* clean 2-layer Ge/Si(001)-2×1, neutral As atom on Si's site, 2.36 nm² supercell: RPBE//r²SCAN+rVV10 (remark: r2SCAN+rVV10 missed its lab check; the reference has a trapped carrier, so it depends on that one's depth) segregation energy from the ninth atomic layer to the third atomic layer (between the dimer rows) (negative if favourable) -0.24 eV, segregation energy from the ninth atomic layer to the third atomic layer (under a dimer row) (negative if favourable) -0.47 eV, segregation energy from the ninth atomic layer to the fourth atomic layer (between the dimer rows) (negative if favourable) -0.18 eV, segregation energy from the ninth atomic layer to the fourth atomic layer (under a dimer row) (negative if favourable) -0.26 eV, segregation energy from the ninth atomic layer to the sixth atomic layer (negative if favourable) -0.14 eV
* fcc Al Σ3(112)[1-10] symmetric tilt GB with Mg solute, replacing Al, 2.56 solute atoms per nm²: LAK + Landauer transport (remark: the same calculation in r2SCAN missed its lab check on pure metals' clean boundaries; the solute changed the boundary's structure; may not be converged) specific resistance added to the clean boundary's 0.002 fΩ m², specific resistance 0.353 fΩ m², mean electron reflection probability 32.9 %, Landauer conductance per area 0.9307 ×10¹⁵ S/m²
* amorphous In-Ga-Zn-O (In:Ga:Zn = 5:1:3), O atom (bonded to 2 In and 1 Ga; 3.41 Å from the defect) at interstitial H (charge +1; as a hydroxyl; nearest metals Zn at 2.2 Å, Ga at 2.4 Å, In at 2.5 Å, In at 2.8 Å and In at 2.9 Å): r2SCAN (remark: not checked against measurements; a learned potential made the glass; without the cell's charged background, about 0.2 eV higher per unit of positive charge; with the core hole its sign may differ) initial-state O 1s binding-energy shift (relative to its element's mean in the defect-free film) 0.07 eV, initial-state O 1s binding-energy shift (relative to the same atom without the defect) 0.09 eV
* gas-phase ion-pair formation e⁻ + TiCp(NMe2) → Ti(NMe2)⁺ + Cp⁻ + e⁻: PBE0-D3(BJ)//ωB97X-D3(BJ) (remark: not checked against measurements) thermochemical threshold energy at 0 K 8.42 eV
* H2O adsorbed on Si-terminated C54-TiSi2(111): rev-vdW-DF2 (remark: this method missed its lab check) adsorption energy (negative if bound) -0.33 eV
* zinc and silicon co-doped AlN, hexagonal BN-like polymorph with planarity enforced, 16.7% and 16.7% of cation sites respectively, fully relaxed, single Al32Zn8Si8N48 SQS: r²SCAN+rVV10 effective coordination number of Al 4.4, mean bond length of Al 1.937 Å, effective coordination number of Zn 4.5, mean bond length of Zn 2.049 Å, effective coordination number of Si 4.2, mean bond length of Si 1.817 Å
* 2H-AlN, missing N atom, most favourable atomic arrangement for each defect charge: DD-r²SCAN (remark: not checked against measurements) relaxation volume (charge 0) -0.2 Å³, slope of the formation energy with tensile biaxial strain in the (001) plane (charge 0) 19 meV/%, slope of the formation energy with tensile strain under uniaxial stress along [100] (charge 0, minimum over orientations) -13 meV/%, slope of the formation energy with tensile strain under uniaxial stress along [100] (charge 0, maximum over orientations) 46 meV/%
* wurtzite Al0.67Sc0.33N doped with 16.7% La on the cation sites, (0001) film, -3% biaxial strain, one Al24Sc16La8N48 SQS, lowest-barrier unconstrained switching path found, 48 f.u.: HSE06 on r²SCAN+rVV10 geometries computed band gap (at the transition state) 3.41 eV
* gaseous SnCl2(NH2), name: amidodichlorotin: ωB97X-D3(BJ) Sn-Cl distance (center to ligand) 2.330 Å, Sn-N distance 2.024 Å, Cl-Sn-Cl angle 108 degrees, Cl-Sn-N angle 104 degrees
* amorphous HfO2 with 6.7 OH per nm², reaction O-H* + MoO2Cl2 → O-MoOCl2(OH)*, 1.19 nm² cell, gas at 10 Pa: transition-state theory on r²SCAN+rVV10 (remark: this method missed its lab check on sticking probabilities; a higher saddle may lie on the way; one patch of a glass that a learned potential made; with estimated vibrations) log10 of the prefactor of the reaction from the adsorbed state in s⁻¹ (250 °C) 13.4, log10 of the rate constant of the reaction from the adsorbed state in s⁻¹ (250 °C) 9.3
* the aqueous cleavage of the Si-N bond of SiF3-NHSiH3 (a cluster model of silicon nitride) by HF2⁻, no further explicit waters, etchant at 1 mol/L, associative path: DLPNO-CCSD(T)/CBS//B3LYP-D4 plus ωB97M-V/SMD solvation (remark: this method missed its lab check; no saddle was found, so a constrained structure stands in for it; with so few waters the separated reactants lie too high, so the etchant seems too reactive) Gibbs energy of the third transition state relative to the separated reactants (Si-N breaks, 25 °C) -71.6 kJ/mol
* oxygen vacancy (V_O) close to the interface between amorphous SiO2 and amorphous InGaZnO4, a-InGaZnO4, 4.3 Å from interface 2, 4-Zn-bonded site, EF at a-InGaZnO4 VBM, chemical potential from the O2 molecule: r2SCAN (remark: one site in one model; includes a wider rearrangement of the stack; not checked against measurements) formation energy (charge 0) 3.83 eV
* TiN(100) (clean surface), reaction TiCl4 → TiCl3* + Cl* at a full inhibitor layer of acetic acid (bound by AcOH → C2H3O2* + ½ H2; 5.6 per nm²), less one molecule per cell,, lateral cell area 1.78 nm², under 10 Pa of gas: transition-state theory on r²SCAN+rVV10 (remark: not checked against measurements; from a constrained structure, not a true saddle; with estimated vibrations) Arrhenius activation energy of the reaction from the adsorbed state (250 °C) 0.49 eV, log10 of the prefactor of the reaction from the adsorbed state in s⁻¹ (250 °C) 13.1, log10 of the rate constant of the reaction from the adsorbed state in s⁻¹ (250 °C) 8.3, log10 of the reverse rate constant in s⁻¹ (250 °C) 11.1, log10 of the forward rate per site in s⁻¹, ignoring the reverse reaction (250 °C) 4.2
* hydroxylated α-Al2O3(0001) surface (15.3 bridging OH nm⁻²), reaction O-H* + O-GaEt2* → (O)2GaEt* + C2H6 (later ligand exchange; following O-H* + GaEt3 → O-GaEt2* + C2H6; the grafted Ga is bonded to one O and one OH of the surface), 1.37 nm² supercell: r²SCAN+rVV10 (remark: this method missed its lab check on barriers) activation barrier 1.06 eV, reverse barrier (from the adsorbed products) 1.63 eV
* amorphous InGaZnO4, O atom (bonded to 2 In and 2 Zn; 3.12 Å from the defect) at interstitial H (charge -1; as H on metal; nearest metals In at 1.8 Å, Zn at 2.0 Å, Ga at 2.9 Å, Ga at 3.0 Å and Ga at 3.2 Å): r2SCAN (remark: such values missed their lab check; a learned potential made the glass; usually not the lowest form at this charge; includes a lasting rearrangement of the glass) quadrupole coupling C_Q of ¹⁷O 1.30 MHz, field-gradient asymmetry η 0.38
* Pt (No. 225), suspended 0.44 nm diameter [100]-oriented nanowire, 4 atoms/cell: PBEsol density of states at the Fermi level 2.08 states/(eV atom)
* CNH2* ⟶ CNH* + H* at the Si-terminated (011) facet of RhSi (MnP structure type, lattice constants b < a < c): optB88-vdW//rev-vdW-DF2 (remark: the same calculation in rev-vdW-DF2 missed its lab check) activation barrier from the adsorbed reactant 1.07 eV
* HfZrO4 (No. 7), complex formed by a substitutional F impurity at the O site and a H interstitial, polar orthorhombic phase, Hf and Zr in alternate (001) planes, charge 0, at a 3-fold site of O, C1 symmetry, local vibrational mode: the highest of 3: r2SCAN isotope shift of the harmonic wavenumber (D in place of the defect's H) -445.8 cm-1, harmonic H/D wavenumber ratio (D in place of the defect's H) 1.400
* a-MoO3 with 4.1 OH/nm² (Mo native oxide model), tetrakis(dimethylamido)hafnium adsorbed on a full inhibitor layer of acetylacetone (enol) (bound by Hacac + OH* → C5H7O2* + H2O; 4.1 per nm²), less one molecule per cell,, surface cell area 1.46 nm²: HSE06-D3(BJ)//r²SCAN+rVV10 (remark: not checked against measurements; includes a rearrangement of the surface; one patch of a glass that a learned potential made; the inhibitor has turned some surface atoms into loose molecules, and may etch) molecular adsorption energy (negative if bound) -1.03 eV
* elementary step CH2CH(ad) → CH2(ad) + CH(ad) on TiSi(210) terminated by Si atoms (axis order b < c < a): harmonic transition-state theory on r²SCAN+rVV10//rev-vdW-DF2 (remark: the same calculation in rev-vdW-DF2 missed its lab check on barriers) log10 of the forward rate constant in s⁻¹ (200 °C) -3.0, log10 of the forward rate constant in s⁻¹ (300 °C) -0.2, log10 of the forward rate constant in s⁻¹ (400 °C) 1.8, log10 of the backward rate constant in s⁻¹ (300 °C, per site at unit coverages) -0.4
* quartz (SiO2) (No. 154), complex formed by a substitutional Sn impurity at the Si site and a missing O atom, charge -1, spin 1/2, about C1 symmetry, nucleus: O with 1 Si at 1.58 Å and 1 Sn at 2.02 Å, 2.02 Å from the atom with the most spin: HSE06 isotropic ¹⁷O hyperfine coupling a -28.3 MHz, axial ¹⁷O hyperfine coupling b (A∥ = a + 2b) -4.30 MHz, quadrupole coupling eQVzz/h of ¹⁷O -4.41 MHz, field-gradient asymmetry η 0.60, net spin on the atom (in its Voronoi cell) 0.027 electrons, net s spin on the atom (in its PAW sphere) 0.003 electrons
* B–O bond cleavage in the borosilicate glass cluster model [B(OH)2F-OSiH3]⁻ by OH⁻ in aqueous solution, reactants plus 3 explicit H2O, etchant conc. 1 M, dissociative mechanism: r²SCAN-D4/SMD//B3LYP-D4 (remark: this method missed its lab check; continuum solvation is poor at so high a charge) Gibbs energy of the reactant complex relative to the separated reactants (25 °C) 27.6 kJ/mol, Gibbs energy of the first transition state relative to the separated reactants (B-O breaks, 25 °C) 63.8 kJ/mol, Gibbs energy of the intermediate relative to the separated reactants (with the bond broken and nothing in its place, 25 °C) 26.0 kJ/mol, Gibbs energy of the second transition state relative to the separated reactants (B-O forms and 2 H transfers, 25 °C) 63.1 kJ/mol, Gibbs energy of the product complex relative to the separated reactants (25 °C) 1.4 kJ/mol
* the gas-phase dissociative electron attachment e⁻ + SiF3(hfac) → SiF2(hfac) + F⁻, hfac: hexafluoroacetylacetonato: B2GP-PLYP-D3(BJ)//ωB97X-D3(BJ) (remark: not checked against measurements) thermochemical threshold energy at 0 K 1.14 eV
* amorphous In-Ga-Zn oxide (In:Ga:Zn = 10:1:1), O atom (bonded to 2 In and 1 Ga; 2.75 Å from the defect) at interstitial H (charge -1; as a hydroxyl; nearest metals Ga at 2.4 Å, In at 2.4 Å, Zn at 2.6 Å, In at 2.8 Å and In at 3.1 Å): r2SCAN (remark: not checked against measurements; a learned potential made the glass; metals trap two of the electrons, and in HSE06 such forms are almost never as stable as charge +1; includes a lasting rearrangement of the glass; without the cell's charged background, about 0.2 eV higher per unit of positive charge; with the core hole its sign may differ) initial-state O 1s binding-energy shift (relative to its element's mean in the defect-free film) -0.32 eV, initial-state O 1s binding-energy shift (relative to the same atom without the defect) -0.31 eV